Simulation summary

hydroxylated monoclinic HfO2(-111) slab with a terminal OH density of 2.3 nm⁻² and a bridging OH density of 2.3 nm⁻², MoF6 adsorbed, 1.31 nm² supercell by rev-vdW-DF2//r2SCAN+rVV10 (remark: not checked against measurements; includes a rearrangement of the surface; the adsorbed molecule has a nearly broken bond; the reference surface relaxed to a lower form) -> molecular adsorption energy (negative if bound) -2.01 eV
bare Cu(111), reaction C3H7O* + H2O → iPrOH + OH* at a full inhibitor layer of isopropanol (bound by iPrOH → C3H7O* + ½ H2; 3.4 per nm²), 1.48 nm² cell by optB88-vdW//r2SCAN+rVV10 (remark: r2SCAN+rVV10 missed its lab check on layers' densities and losses) -> activation barrier (from the adsorbed state) 0.10 eV, transition-state energy (relative to the separated reactants) -0.25 eV, reaction energy (from the separated reactants to the adsorbed products) -0.31 eV, reaction energy (from the separated reactants to the separated products) 0.58 eV, desorption energy of the gaseous product 0.88 eV
methylated amorphous SiO2 (a model of SiOCH), with 2.8 Si-CH3 and 1.4 OH per nm², reaction O-H* + Ru(acac)2(CO)2 → O-Ru(acac)(CO)2* + Hacac (Ru(acac)2(CO)2 = bis(acetylacetonato)dicarbonylruthenium) at a full inhibitor layer of (dimethylamino)trimethylsilane (bound by SiMe3(NMe2) + H* → SiC3H9* + C2H7N; 0.7 per nm²), 1.45 nm² cell, gas at 10 Pa by transition-state theory on HSE06-D3(BJ)//r2SCAN+rVV10 (remark: not checked against measurements; from a constrained structure, not a true saddle; one patch of a glass that a learned potential made; the slab may have a lower form; the top may be a constrained point on the way into the layer; with estimated vibrations) -> Arrhenius activation energy of the reaction from the adsorbed state (250 °C) 1.72 eV, log10 of the rate constant of the reaction from the adsorbed state in s⁻¹ (250 °C) -4.9, log10 of the reverse rate constant in s⁻¹ (250 °C) 8.7, log10 of the reaction probability per collision (250 °C) -14.7
clean Ru(0001), reaction Ru(tmm)(CO)3 → Ru(tmm)(CO)3* (between the inhibitors; Ru(tmm)(CO)3 = tricarbonyl(trimethylenemethane)ruthenium) at a full inhibitor layer of butyl(dimethylamino)dimethylsilane (bound by SiMe2(nBu)(NMe2) → SiC8H20N* + ½ H2; 1.9 per nm²), 1.57 nm² supercell by rev-vdW-DF2//r2SCAN+rVV10 (remark: not checked against measurements; the inhibitors move aside, over an unknown barrier) -> reaction energy (from the separated reactants to the adsorbed products) -1.57 eV
clean TiC(100) surface, reaction Hf(NMe2)4 → Hf(NMe2)3* + NMe2* (Hf(NMe2)4 = tetrakis(dimethylamido)hafnium), 1.21 nm² supercell by r2SCAN+rVV10 (remark: crowded by its periodic images) -> Bader charge of the reacting Ti atom at the transition state 1.83 e, Bader charge of the reacting C atom at the transition state -2.00 e, Bader charge of the reacting Hf atom at the transition state 2.29 e, Bader charge of the reacting N atom at the transition state -1.03 e
hexagonal La2O3(0001) surface with a hydroxyl density of 10.0 OH/nm², reaction HfCl4 → HfCl3* + Cl* at a full inhibitor layer of butanethiol (bound by BuSH + OH* → C4H9S* + H2O; 5.8 per nm²), less one molecule per cell,, 1.20 nm² supercell by r2SCAN+rVV10 (remark: not checked against measurements; other bonds change too; the inhibitors move aside, over an unknown barrier; the slab has a lower form; the surface has many forms, and lower ones may exist; the top may be a constrained point on the way into the layer) -> transition-state energy (relative to the separated reactants) -0.19 eV, shift of the transition-state energy by the inhibitor (inhibited less uninhibited surface, each at its best site) 3.01 eV
clean W(110), reaction SiH3(NSi2H6) → SiH3(NSi2H6)* (between the inhibitors) at a full inhibitor layer of aniline (bound by aniline → C6H6N* + ½ H2; 2.7 per nm²), A = 1.48 nm², P = 10 Pa by transition-state theory on rev-vdW-DF2//r2SCAN+rVV10 (remark: not checked against measurements; from a constrained structure, not a true saddle; the inhibitors move aside, over an unknown barrier; the top may be a constrained point on the way into the layer; with estimated vibrations) -> log10 of the rate constant of the reaction from the adsorbed state in s⁻¹ (250 °C) 8.5
O-terminated TiN(111) with 1 ML O on the sites of the next N layer and H on 1/3 of the O atoms, inhibitor layer of 3-hexyne (bound by hexyne + H* → C6H11*), 1.62 nm² supercell by rev-vdW-DF2//r2SCAN+rVV10 (remark: r2SCAN+rVV10 missed its lab check on layers' densities and losses) -> saturation coverage (until sites run out or further molecules gain over 0.5 eV less than the first) 3.1 molecules per nm²
a-Si3N4 with 4.3 NH2/nm² and 4.3 NH/nm², reaction [C9H21NO3Si]H* + Ru(EtCp)2 → [C9H21NO3Si]Ru(EtCp)* + EtCpH (Ru(EtCp)2 = bis(ethylcyclopentadienyl)ruthenium) at a full inhibitor layer of (3-aminopropyl)triethoxysilane (bound by APTES → SiC9H22NO3* + H*; 1.7 per nm²), less one molecule per cell,, A = 1.16 nm², P = 10 Pa by transition-state theory on optB88-vdW//r2SCAN+rVV10 (remark: not checked against measurements; its edge-sharing tetrahedra may be unusually reactive; one patch of a glass that a learned potential made; the slab has a lower form; with estimated vibrations) -> log10 of the rate constant of the reaction from the adsorbed state in s⁻¹ (250 °C) -16.9
OH-covered wurtzite CoO(0001) (5.7 bridging OH/nm²) as a model for the native oxide on Co, reaction Ru(tmm)(CO)3 → Ru(tmm)(CO)2* + CO (Ru(tmm)(CO)3 = tricarbonyl(trimethylenemethane)ruthenium) at a full inhibitor layer of ethanol (bound by EtOH + OH* → C2H5O* + H2O; 5.7 per nm²), A = 1.40 nm², P = 10 Pa by transition-state theory on r2SCAN+rVV10 (remark: not checked against measurements; from a constrained structure, not a true saddle; the final products' energy is unknown; the inhibitors move aside, over an unknown barrier; with estimated vibrations) -> log10 of the net rate per site in s⁻¹, ignoring competing reactions (150 °C) -50.8, log10 of the net rate per site in s⁻¹, ignoring competing reactions (250 °C) -41.2, log10 of the net rate per site in s⁻¹, ignoring competing reactions (350 °C) -34.7
bare Mo(110), reaction C5H15N2Si* → CH3* + C4H12N2Si* at a full inhibitor layer of tris(dimethylamino)(methyl)silane (bound by SiMe(NMe2)3 → SiC5H15N2* + C2H6N*; 1.3 per nm²), 1.54 nm² cell by transition-state theory on rev-vdW-DF2//r2SCAN+rVV10 (remark: r2SCAN+rVV10 missed its lab check on layers' densities and losses; a higher saddle may lie on the way; the products may lie far above their lowest places; with estimated vibrations) -> log10 of the reverse rate constant in s⁻¹ (250 °C) 8.1
amorphous Al2O3 surface with an OH density of 7.2 nm⁻², reaction O-H* + WOCl4 → O-WOCl3* + HCl at a full inhibitor layer of (dimethylamino)trimethylsilane (bound by SiMe3(NMe2) + H* → SiC3H9* + C2H7N; 2.7 per nm²), less one molecule per cell,, 1.11 nm² supercell by ωB97M-V//r2SCAN+rVV10 (remark: not checked against measurements; one patch of a glass that a learned potential made; the slab has a lower form) -> transition-state energy (relative to the separated reactants) -0.82 eV, activation barrier (from the adsorbed state) 0.62 eV, shift of the transition-state energy by the inhibitor (inhibited less uninhibited surface, each at its best site) 0.54 eV, reaction energy (from the separated reactants to the adsorbed products) -1.61 eV, reaction energy (from the separated reactants to the separated products) -1.37 eV